Within HSE, B incorporated on the Si sublattice in zinc-blende silicon carbide (3C polytype, charge 0, spin 1/2, about C3v symmetry, nucleus: Si with 4 C at 1.89 Å, 3.47 Å from the atom with the most spin, mean of 3 alike) (remark: the isotropic part lacks core polarization) is found to have an eigenvalue of A(²⁹Si) closest to zero of 2.29 MHz, an intermediate-magnitude principal value of the ²⁹Si hyperfine tensor of 3.19 MHz and a ²⁹Si principal hyperfine coupling constant of largest magnitude of 3.39 MHz.

the Al + Ag system (two neutral atoms in free space) (lowest electronic state found, positive when Ag carries the partial positive charge) was studied in scalar-relativistic r2SCAN, where its μ at 0.5 Å separation equals 1.56 D, its μ at 0.6 Å separation equals 2.63 D, its μ at 0.7 Å separation equals 2.80 D, its μ at 0.8 Å separation equals 2.58 D, its μ at 0.9 Å separation equals -0.49 D and its μ at 1 Å separation equals 1.86 D.

Within r²SCAN, Al substituting for Ni at the Σ7 (321)[-111] symmetric tilt grain boundary in CsCl-type NiAl (on an Ni site 0.5 Å from the boundary plane, one antisite atom per 0.92 nm²) (remark: not checked against measurements) is found to have an energy change on moving the solute from a substitutional site in bulk NiAl to the segregation site of -0.52 eV.

Within HSE06 on r2SCAN geometries, an In atom (bonded to 5 O; to 6 O without the defect; 2.22 Å from the defect) at an O vacancy (charge +2; the missing O was bonded to 1 In, 1 Ga and 1 Zn; nearest metals In at 2.2 Å, Zn at 2.3 Å, Ga at 2.8 Å, Zn at 3.1 Å and Zn at 3.4 Å) in amorphous multicomponent oxide with In, Ga and Zn cations in a mole ratio of 1:1:4 (remark: such values missed their lab check, which had only other elements; a learned potential made the glass) is found to have a ¹¹⁵In C_Q of 330 MHz.

The reaction O-H* + Ta(NMe2)5 → O-Ta(NMe2)4* + HNMe2 (Ta(NMe2)5 = pentakis(dimethylamido)tantalum) on OH-terminated amorphous HfO<sub>2</sub> (6.7 OH nm⁻²) (1.19 nm² periodic slab model) was studied in ωB97M-V//r2SCAN+rVV10 (remark: not checked against measurements; one patch of a glass that a learned potential made), where its final-state energy with products adsorbed, relative to reactants at infinite separation equals -1.61 eV, its ΔE, separated reactants → separated products equals -0.71 eV, its reaction energy between isolated reactants and isolated products, surface annealed equals -1.62 eV and its product desorption energy equals 0.90 eV.

Within HSE, an O vacancy near the interface of amorphous Hf0.5Zr0.5O2 on amorphous SiO2 (0.3 Å into the amorphous Hf0.5Zr0.5O2 from interface 1, at a site bonded to 1 Si + 1 Zr) (remark: one site in one model; a metastable level; a lower structure may be missing; this method missed its lab check) is found to have a (+2/+1) charge transition level above the VBM of amorphous Hf<sub>0.5</sub>Zr<sub>0.5</sub>O<sub>2</sub> of 4.09 eV, a conduction band minimum of amorphous Hf<sub>0.5</sub>Zr<sub>0.5</sub>O<sub>2</sub> minus the (+2/+1) charge transition level of 1.22 eV, a (+2/+1) charge transition level above the VBM of amorphous SiO<sub>2</sub> of 4.87 eV and a conduction band minimum of amorphous SiO<sub>2</sub> minus the (+2/+1) charge transition level of 2.60 eV.

gaseous SnMe3(NC4H8) (name: trimethyl(pyrrolidino)tin) was studied in binary-encounter-Bethe (BEB) theory on Hartree-Fock orbitals with an ωB97M-V threshold (remark: not checked against measurements), where its peak total electron-impact ionisation cross-section equals 25.1 Å² and its position of the maximum in the electron ionisation cross-section equals 72 eV.

Within r2SCAN+rVV10, SiH4 adsorbed on a free monolayer of MoS2, with one top S in 16 missing (coverage 0.72 per nm², intact) is found to have an E<sub>def</sub>(surface) of 0.00 eV, a distortion energy of the adsorbate, E<sub>dist</sub>,ads of 0.00 eV, an interaction energy of the deformed adsorbate and surface of -0.18 eV, a nonlocal dispersion contribution to the adsorption energy of -0.13 eV, a change in zero-point vibrational energy on adsorption of 0.03 eV and a highest normal-mode wavenumber of the adsorbate in the harmonic approximation of 2230 1/cm.